DFT results

At the r2SCAN level, a neutral vacant O site (Va_O) (next to 2 Fe) in Ba₃Fe₂PbO₉ [No. 164] (simulation box of 30 atoms) shows a near-Fermi-level density of states (DOS, window half-width ≈ 0.4 eV) of 0.082 states/eV per atom, a DOS spin polarization near EF of 60.53 %, a total spin magnetic moment of the cell of 18 μB and a largest on-site spin moment of 3.600 μB.
At the LDA level, Pb₃Sn₃SSe₅ [No. 156] shows a calculated largest gap near EF of 0.325 eV and a calculated E_LUMO − E_HOMO of 0.325 eV.
According to r2SCAN+D3(BJ)-ATM, Ti₄Nb₃ [No. 11] has a near-Fermi-level density of states (DOS, window half-width ≈ 0.4 eV) of 1.440 states/eV per atom.
According to HSE06, an I-for-Br substitution (I_Br) in rocksalt RbBr (1-in-16 replacement) has a calculated largest gap near EF of 5.218 eV and a calculated E_LUMO − E_HOMO of 5.218 eV. In the lab, undoped RbBr (Fm-3m) shows a band gap of 7.7 eV (single crystal).
At the LDA level, Ga substituting for Pb in PbZnSe2 [P63mc] (1 in 8) shows a total spin magnetic moment of the cell of 1 μB and a largest on-site spin moment of 0.404 μB.
According to MACE-MPA-0 (machine-learned potential), a neutral vacant Rh site (Va_Rh) in CaMg₂Rh [No. 63] (relative to the pure elements, supercell of 32 atoms) has a ΔEf of 1.5 eV.
At the WC level, the (100) facet of YPd₂Au₈ [No. 12] (d_slab = 7.2 Å) shows a WF of 4.7 eV.
At the MS-B86bl level, Sb substituting for Si (site 1 of 6) in PdNi2Si3 [P4mm] (1 in 24) (remark: doubtful: it includes the strain energy of another functional's geometry) shows a substitution energy of 1.9 eV.
According to r2SCAN+rVV10, a sheet of Bi2SbGaTe6 [Pm] (1 layer) has a formation energy per atom of -0.1 eV/atom.
According to PBEsol, the (0001) facet of Cr₃N₂ [No. 167] (d_slab = 7.1 Å) has a near-Fermi-level density of states (DOS, window half-width ≈ 0.2 eV) of 0.954 states/eV per atom.
At the r2SCAN level, the (101) facet of V₃Mo₂Pd [No. 123] (d_slab = 8.7 Å) shows a near-Fermi-level density of states (DOS, window half-width ≈ 0.2 eV) of 0.651 states/eV per atom, a DOS spin polarization near EF of 9.76 % and a largest on-site spin moment of 2.040 μB.
At the PBEsol level, ZrNiGe [No. 62] shows a volume per atom of 15 Å³ per atom.
At the HSE06 level, a neutral Ta vacancy (next to 4 Ir, 4 Rh and 4 Ta) in Ta3IrRh2 [P4/mmm] (24-atom cell, from the pure elements) (remark: doubtful: it includes the strain energy of another functional's geometry) shows a ΔEf of 2.7 eV.
According to HSE06+D3(BJ), NbSe₂ [No. 194] has a near-Fermi-level density of states (DOS, window half-width ≈ 0.4 eV) of 0.478 states/eV per atom.
At the r2SCAN level, a neutral Co vacancy in NbCoAs [Pnma] (24-atom cell, from the pure elements) shows a ΔEf of 0.0 eV.
At the PBEsol level, a Ti-for-Ca substitution (Ti_Ca) in K2NiF4-type Ca₂SiO₄ [No. 139] (1-in-10 replacement) shows a substitution energy of 3.8 eV.
At the PET-OMat-S (machine-learned potential) level, the (112̄0) facet of FeCoNi₂ [No. 164] (d_slab = 6.2 Å) shows a surface energy of 2.4 J/m2.
According to r2SCAN+D3(BJ)-ATM, the (100) facet of InGa₃Al₂P₆ [No. 5] (d_slab = 5.9 Å) has a VBM depth below vacuum of 5.8 eV.
According to GW (G0W0@r2SCAN), CoPTe [Pca21] has a calculated bandgap energy of 1.1 eV.
At the PBEsol level, Ti8Si2C3N3 [P-3m1] shows a near-Fermi-level density of states (DOS, window half-width ≈ 0.4 eV) of 0.310 states/eV per atom, a Voigt–Reuss–Hill shear modulus of 159.4 GPa, a Young's modulus (Voigt–Reuss–Hill average) of 385.9 GPa, an elastic stiffness coefficient c11 of 418.4 GPa, an elastic stiffness coefficient c12 of 120.6 GPa and an elastic stiffness coefficient c13 of 127.2 GPa.
At the rVV10 level, a Te-for-Se substitution (Te_Se) (next to 3 Pt) in HfPtS₂Se₂ [No. 156] (1-in-8 replacement) shows a substitution energy of 0.2 eV.
At the PBEsol level, CoCu₂ [No. 225] shows a near-Fermi-level density of states (DOS, window half-width ≈ 0.2 eV) of 1.796 states/eV per atom, a mean Fermi speed of 1.541 10⁵ m/s, a DOS spin polarization near EF of -79.16 % and a largest on-site spin moment of 1.467 μB.
At the HSE06 level, the (112̄0) facet of ordered In₀.₅Al₀.₅As [No. 156] (d_slab = 8.3 Å) shows a nearest-neighbor distance averaged over all atoms of 2.481 angstrom, a distance between the top and bottom atomic planes of the slab of 6.960 angstrom and a minimum interatomic distance of 2.415 angstrom.
At the HSEsol level, Mg₃InAlO₆ [No. 160] shows a calculated largest gap near EF of 4.182 eV and a calculated E_LUMO − E_HOMO of 4.182 eV.